- Sc₂Ge₂Te₅ (P3m1), P3m1-ordered, unlike-pair fraction 14%: PET-OMAD-S (machine-learned potential) (remark: doubtful: it includes the strain energy of another functional's geometry) E_rel (reference: P3̄m1 ordering, 29% unlike pairs) 5.223 meV atom⁻¹
- Pb₂Sc₂Se₅ (P3̄m1), P3̄m1-ordered, unlike-pair fraction 43%: rev-vdW-DF2 E_rel (reference: P3̄m1 ordering, 29% unlike pairs) 27.34 meV atom⁻¹